Simulation summary

Formula  System  Method  Remark  Result
fluorinated monoclinic HfO2(-111) surface (18.3 F/nm²)  O atom (bonded to C and Si, and to Hf of the surface; one of 2 alike) of intact adsorbed Si(OEt)4, adsorption density 0.76 nm⁻²  r2SCAN ΔSCF on r2SCAN+rVV10 geometries  its lab check passed, but had no case like this; the surface is metastable, as it has a lower form; a bond of the surface opens  O 1s BE (vs. E_vac of the adsorbate-free surface, one-point calibration to experiment) 539.97 eV; O 1s binding energy shift relative to the substrate peak 2.14 eV; initial-state component of the O 1s binding energy shift with respect to the substrate line 0.98 eV; O 1s XPS shift due to final-state effects, measured from the substrate's own peak 1.16 eV
low-cristobalite SiO2 (101) facet terminated by single silanols at 4.9/nm²  O atom (in C3H7O2V; bonded to V) of the adsorbed product of the step O-VO(OiPr)2* + H → O-VO(OiPr)* + iPrOH (earlier: VO(OiPr)3 binds at O-H and loses OiPr as iPrOH), adsorption density 0.61 nm⁻²  PBEsol ΔSCF on r2SCAN+rVV10 geometries  its lab check passed, but had no case like this; the product may have lower forms  O 1s BE (vs. E_vac of the adsorbate-free surface, one-point calibration to experiment) 536.25 eV; O 1s binding energy shift relative to the substrate peak -1.69 eV
hydroxylated wurtzite ZnO(0001) (5.6 bridging OH/nm²)  surface O atom (bonded to H and 2 Zn; accepting an H bond from O; 0.1 Å above the adsorbate-free surface's top heavy atom) beside reacted iPrOH (split into C3H7O (on Zn) and H (on O)), adsorption density 0.92 nm⁻²  PBEsol ΔSCF on r2SCAN+rVV10 geometries  the slab has an unscreened polarization field; the slab's own field lowers the top's lines by roughly 0.2 eV against the substrate's; other products may be lower  O 1s BE (vs. E_vac of the adsorbate-free surface, one-point calibration to experiment) 534.76 eV; O 1s binding energy shift relative to the substrate peak 1.23 eV
Ir(111)-(2×2) with 0.25 ML of O in fcc sites  O atom (in Cl3MoO; bonded to Mo, and to Ir of the surface) of reacted MoOCl4 (split into Cl3MoO (on Ir and O) and Cl (on Ir)), adsorption density 0.98 nm⁻²  PBEsol ΔSCF on r2SCAN+rVV10 geometries  its lab check passed, but had no case like this; other products may be lower  BE(O 1s) relative to the Fermi edge with single-line experimental calibration 530.56 eV
hydroxylated hexagonal La2O3(0001), with 10.0 OH per nm²  surface O atom (bonded to H and La, and to Hf of the adsorbate; donating an H bond to O; 0.2 Å above the adsorbate-free surface's top heavy atom) beside the adsorbed product of the step O-Hf(C5H5)(NMe2)2* + H2O → O-Hf(C5H5)(NMe2)(OH)* + HNMe2 (earlier: HfCp(NMe2)3 binds at O-H and loses NMe2 as HNMe2), coverage 0.83 per nm²  PBEsol ΔSCF on r2SCAN+rVV10 geometries  its lab check passed, but had no case like this; one of several forms of this termination; the surface is metastable, as it has a lower form; the product may have lower forms; a little less sure, as it converged slowly  O 1s BE (vs. E_vac of the adsorbate-free surface, one-point calibration to experiment) 534.47 eV
Ge(100)-(2×1):H with H–Ge–Ge–H dimers  O atom (in HO3Ru; bonded to Ru, and to Ge of the surface) of reacted RuO4 (split into GeHO3Ru (with GeH from the slab, on Ge) and O (on Ge)), adsorption density 0.78 nm⁻²  HSE06 ΔSCF on r2SCAN+rVV10 geometries  its lab check passed, but had no case like this; other products may be lower; less sure, as electrons probably drifted into a level that the hole pulls down  O 1s BE (vs. E_vac of the adsorbate-free surface, one-point calibration to experiment) 533.86 eV
bare C54-TiSi2(001)  O atom (in C6MoO5; bonded to C, and to Ti of the surface) of reacted Mo(CO)6 (split into C6MoO5 (on Si and Ti) and O (on Si and Ti)), coverage 0.64 per nm²  r2SCAN ΔSCF on r2SCAN+rVV10 geometries  its lab check passed, but had no case like this; the thin slab distorts; the surface is metastable, as it has a lower form; other products may be lower  BE(O 1s) relative to the Fermi edge with single-line experimental calibration 533.16 eV
TiN(001)–monoclinic HfO2(010)–TiN(001) sandwich structure  O atom (bonded to 3 Hf at 1.97 to 2.78 Å; 3.0 Å from the defect's centre; 4.5 Å into the monoclinic HfO2(010) from the electrode's outer plane) at interstitial O (4.1 Å into the monoclinic HfO2(010) from the electrode's outer plane) in a stack  PBEsol ΔSCF on r2SCAN geometries  atoms' shifts narrowly missed their lab check; one small model of the interface; the stack has a lower, rebuilt form; includes a wider rearrangement of the stack; atoms move off their sites; the oxide's binding energies are probably too high  O 1s XPS peak position in binding energy (EF = 0, calibrated to one measured peak) 530.67 eV